DFT results

Calculations on the (110) face of Cd1 Te2 Zn1 in I-42d with r2SCAN+rVV10 yield an IP of 5.48 eV. With r2SCAN, we obtain for the (001) face of orthorhombic BaSi2 an IP of 3.27 eV. With r2SCAN, we obtain for the (010) face of wolframite-type ScTaO4 an IP of 7.29 eV. With r2SCAN, we obtain for the (0001) face of Na2 S1 in P6_3/mmc an IP of 3.51 eV.